Compound, Symmetry, Method, Remark, Result, measured
chalcopyrite silver indium diselenide, -, DFT (LDA), -, energy of formation -0.4 eV per atom, formation enthalpy = -241.8 kJ/mol
boron subphosphide, "R-3m, rhombohedral", vdW-DF2, -, lattice constant a 6.031 Å; lattice constant c 11.931 Å, "a = 5.984, c = 11.85 Å (rhombohedral, hexagonal axes)"
cubic chromium mononitride, -, rVV10, in its own antiferromagnetic order, net moment 0.0 μB per atom, -
fcc aluminium, -, AM05, -, elastic constant C33 128 GPa; elastic constant C44 42.6 GPa; elastic constant C66 42.6 GPa, "C44 = 28.2 GPa (fcc, single crystal)"